First-principles data

1. (010)-oriented Hg2STe3Zn2 surface [Cm], 6.5 Å thick film: HSE12 (remark: doubtful: it includes the strain energy of another functional's geometry) surface energy 0.2 J/m^2
2. (100)-oriented BiLiSr surface [Pnma], 12.1 Å thick film: HSEsol ionisation energy 4.0 eV
3. V2W, thin (10-10)-oriented layer, film thickness ~11 Å, {211}-oriented with respect to the parent cubic axes, Cr in place of the outermost V: DFT (PBEsol) mean density of states in a window of roughly ±0.2 eV centred on EF 0.994 states/eV per atom
4. InNSc2Y [P4/mmm]: r²SCAN+SOC mean density of states in a window of roughly ±0.4 eV centred on EF 0.472 states/eV per atom
5. GaNi2Ti2 [P4/mbm]: DFT (PBEsol) mean density of states in a window of roughly ±0.2 eV centred on EF 0.611 states/eV per atom, shear modulus (VRH average) 73.26 GPa, modulus of elasticity (Hill average) 191.4 GPa, c11 249.7 GPa, c12 128.3 GPa, c13 122.0 GPa
6. H4Li3Rh [Cmcm], neutral hydrogen monovacancy (VH) (site 2 of 2), 48-atom supercell: r2SCAN meta-GGA total spin magnetic moment of the cell 1 μ_B
7. ScIrGa [Pnma], (001) surface, 7.5 Å film: DFT (PBEsol) surface energy 2.0 J/m^2
8. CaY3, (0001) film, about 11 Å thick ({0001} on the underlying hexagonal axes), with Sr for the outermost Ca: LDA+SOC E_vac − EF 3.2 eV
9. Au3V [Pm-3m]: DFT-LDA magnetic moment per atom 0.8 Bohr magnetons per atom
10. (11-20)-oriented O3ScV surface [R-3], 10.3 Å thick film: HSE06 hybrid DFT computed energy gap 1.0 eV
11. thortveitite (Sc2Si2O7) [C2/m], Cr substituting for Si, 1 in 8: HSE06 hybrid DFT a-axis length 6.458 Å, length of lattice vector b 8.554 Å, unit-cell edge length c 4.730 Å, mean dopant-site bond length (CN = 4) 1.761 Å, volumetric strain based on volume per atom 0.923 %
12. AsSe2, neutral Se vacancy (next to 1 As) in a sheet, 30-atom cell: mBEEF (remark: doubtful) ionisation energy 5.5 eV
13. ordered Sc0.6Ga0.4N [Immm]: r2SCAN meta-GGA computed energy gap 1.3 eV
14. LaScSe2, thin (11-20)-oriented layer, thickness ≈ 12 Å, indices referred to the ordered cell, Sm substituted for the outermost La: DFT (PBEsol) mean density of states in a window of roughly ±0.2 eV centred on EF 1.405 states/eV per atom, spin polarisation in the vicinity of the Fermi level 65.29 %, max. atomic spin moment ms 5.766 μ_B
15. (100)-oriented AgAuBaGe2 surface [I-4m2], 6.9 Å thick film: DFT (PBEsol) E_vac − EF 3.7 eV
16. Al2Cl8Ti [C2/c], neutral aluminum monovacancy (VAl), vs. pure elements, 44 atoms/cell: rVV10 ΔEf 0.7 eV